First-principles data

According to r2SCAN+rVV10, BaCa2Br6 (P-31m) has a crystal density of 3.57 g/cm³, a decomposition energy (negative if stable) of 39 meV atom⁻¹ and an atomisation energy per atom of 4.07 eV atom⁻¹.
At the a hydrogen-like model (on r2SCAN+rVV10's band mass) level, Ge at the Ga position (Ge_Ga) in Ga4SbAs3 (P-43m) (remark: a hydrogen-like estimate) shows a donor level below the CBM (HSE06) of 0.01 eV and a HSE06 trap depth of the deepest defect level, relative to the nearest band edge of 0.01 eV.
At the r2SCAN level, the (0001) face of Ti3Ni4Zn (R-3m) (nonmagnetic calculation) shows a surface energy σ of 1.83 J/m².
At the HSE06 level, ZnAlAsS (Pca21) shows a formation energy per atom of -0.79 eV atom⁻¹.
According to HSE06+D3, Bi4GeSe7 (P-3m1) has a net magnetic moment μ of 0.00 μB/atom.
According to RPBE, Ti8GeSi7 (P-1) (compare: mixture) has a V_RPBE of 15.40 Å^3/atom and a RPBE formation energy of -0.712 eV atom⁻¹.
At the PBEsol level, the (1 0 4) face of TiAg3 (P4/nmm) shows a surface energy σ of 1.36 J/m².
According to PBEsol, the (3 1 -1) face of Sr3PbZr4(AsO4)8 (C2) has a surface energy σ of 0.65 J/m².
According to r2SCAN+U, Cd(VO)2(PO4)2 (P21/c) has a formation energy per atom of -2.39 eV atom⁻¹.
At the r2SCAN level, InTaSe2 (P-6m2) shows a net magnetic moment μ of 0.00 μB/atom.
According to r2SCAN+rVV10, for its lowest face, Hf2Te (C2/m) has a surface energy γ of 0.81 J/m² and a WF of 3.41 eV.
According to r2SCAN with spin-orbit coupling, ZnIn2SnSb4 (I-42m) has an E_inv (r2SCAN, negative for inverted bands) of 0.12 eV.
At the GLLB-SC level, CsBSe3 (P21/c) shows a theoretical bandgap Eg from the GLLB-SC potential of 3.10 eV.
According to RPBE, the (0001) face of TiPtAl (P63/mmc) has a H adsorption energy (RPBE) of -0.135 eV.
According to r2SCAN+rVV10, zircon-type NdVO4 has a bulk modulus K of 133 GPa.
At the r2SCAN level, orthorhombic Lu2Mo3O12 shows a net magnetic moment μ of 0.00 μB/atom.